We ran DFT-r2SCAN on MgPd5Au2 [I4/mmm] and found that its average Bader charge of Mg is 1.64 e, its average Bader charge of Pd is -0.16 e and its average Bader charge of Au is -0.42 e.

We ran DFT-r2SCAN on PrCuAl [P-62m] and found that its average Bader charge of Pr is 1.30 e, its average Bader charge of Cu is -1.40 e and its average Bader charge of Al is 0.10 e.

We ran DFT-r2SCAN on Ti4In2CN [P-3m1] and found that its average Bader charge of Ti is 1.45 e, its average Bader charge of In is -0.85 e, its average Bader charge of C is -2.12 e and its average Bader charge of N is -1.97 e.

When Tl2HfW3O12 [R-3m] is calculated with DFT-r2SCAN, the average Bader charge of Tl is 0.87 e, the average Bader charge of Hf is 2.76 e, the average Bader charge of W is 3.20 e and the average Bader charge of O is -1.17 e.

When HfPt3Al [C2/m] is calculated with DFT-r2SCAN, the average Bader charge of Hf is 1.94 e, the average Bader charge of Pt is -1.31 e and the average Bader charge of Al is 1.98 e.

When Fr2CuCrSe4 [Fddd] is calculated with r2SCAN+rVV10, the average Bader charge of Fr is 0.81 e, the average Bader charge of Cu is 0.42 e, the average Bader charge of Cr is 1.18 e and the average Bader charge of Se is -0.81 e.

When Fe3C-type Pd3Si is calculated with DFT-r2SCAN, the average Bader charge of Pd is -0.35 e and the average Bader charge of Si is 1.05 e.

We ran DFT-r2SCAN on Ni7ZnSb2As2 [I4/mmm] and found that its average Bader charge of Ni is -0.08 e, its average Bader charge of Zn is 0.29 e, its average Bader charge of Sb is 0.26 e and its average Bader charge of As is -0.13 e.

When Ge (germanium) [I4/mmm] is calculated with DFT-r2SCAN, the average Bader charge of Ge is 0.00 e.

When V4AuC2S [P-6m2] is calculated with DFT-r2SCAN, the average Bader charge of V is 1.41 e, the average Bader charge of Au is -0.88 e, the average Bader charge of C is -1.80 e and the average Bader charge of S is -1.15 e.

We ran DFT-r2SCAN on cubic rubidium tetrahydroborate [F-43m] and found that its average Bader charge of Rb is 0.87 e, its average Bader charge of B is 1.79 e and its average Bader charge of H is -0.67 e.

We ran r2SCAN+rVV10 on CaH4I2O10·4H2O [C2/c] and found that its average Bader charge of Ca is 1.67 e, its average Bader charge of H is 0.64 e, its average Bader charge of I is 3.59 e and its average Bader charge of O is -1.18 e.

We ran DFT-r2SCAN on Na4Ge2S5 [P-1] and found that its average Bader charge of Na is 0.87 e, its average Bader charge of Ge is 1.07 e and its average Bader charge of S is -1.12 e.

When C12H24Cl2N4NiO18Sr2 [P-1] is calculated with r2SCAN+U+rVV10, the average Bader charge of Cl is -0.76 e.

We ran r2SCAN+rVV10 on AgMn2Te4 [Fd-3m] and found that its average Bader charge of Ag is 0.10 e, its average Bader charge of Mn is 0.93 e and its average Bader charge of Te is -0.49 e.

When PbV2O6 [C2/m] is calculated with r2SCAN+rVV10, the average Bader charge of Pb is 1.55 e, the average Bader charge of V is 2.29 e and the average Bader charge of O is -1.02 e.

When GdCo4B4 [P42/nmc] is calculated with DFT-r2SCAN, the average Bader charge of Gd is 1.62 e, the average Bader charge of Co is 0.03 e and the average Bader charge of B is -0.43 e.

We ran DFT-r2SCAN on Cs5AmO6 [C2/m] and found that its average Bader charge of Cs is 0.83 e, its average Bader charge of Am is 2.54 e and its average Bader charge of O is -1.11 e.

When C5H4NI [Fdd2] is calculated with r2SCAN+rVV10, the average Bader charge of C is 0.16 e, the average Bader charge of H is 0.07 e, the average Bader charge of N is -1.31 e and the average Bader charge of I is 0.20 e.

When BaNiTeO6 [P312] is calculated with r2SCAN+U, the average Bader charge of Ba is 1.71 e, the average Bader charge of Ni is 1.57 e, the average Bader charge of Te is 3.40 e and the average Bader charge of O is -1.11 e.

When CrNi5Pd2 [I4/mmm] is calculated with DFT-r2SCAN, the average Bader charge of Cr is 0.86 e, the average Bader charge of Ni is -0.08 e and the average Bader charge of Pd is -0.24 e.

We ran r2SCAN+rVV10 on CH3NH3SnI3 [Pm] and found that its average Bader charge of N is -1.11 e, its average Bader charge of H is 0.27 e, its average Bader charge of Sn is 0.96 e, its average Bader charge of C is 0.24 e and its average Bader charge of I is -0.58 e.

When ordered Hf0.5Ti0.5As [R3m] is calculated with DFT-r2SCAN, the average Bader charge of Hf is 1.72 e, the average Bader charge of Ti is 1.39 e and the average Bader charge of As is -1.56 e.

We ran DFT-r2SCAN on La3Pd7Ge2 [I4/mmm] and found that its average Bader charge of La is 1.55 e, its average Bader charge of Pd is -0.65 e and its average Bader charge of Ge is -0.06 e.